Within HSE06, hexagonal U3O8 [#189] (remark: doubtful: it includes the strain energy of another functional's geometry) is found to have a total-energy difference E − E_Cmmm of 42.67 meV/atom.
hexagonal AuZn5 [#189] was studied in HSE06 (remark: doubtful: it includes the strain energy of another functional's geometry), where its total-energy difference E − E_Cmmm equals -59.16 meV/atom.